Calculated properties

r2SCAN predicts that SiC: 4H-SiC with 2 C and 1 O added, and 1 Si removed, structure badfee has an energy from the start of -3.03 eV.
r2SCAN gives Si: the Si(001) surface with 3 Ge and 1 Si added, structure 0aad6d an energy from the start of -0.88 eV.
r2SCAN predicts that MoS2: monolayer MoS2 with 1 C and 1 H added, and 3 S removed, structure 7f2543 has an energy from the start of -0.38 eV.
r2SCAN gives HfO2: monoclinic HfO2 with 1 Ag, 2 N and 1 H added, and 3 O removed, structure d987ec an energy from the start of -0.19 eV.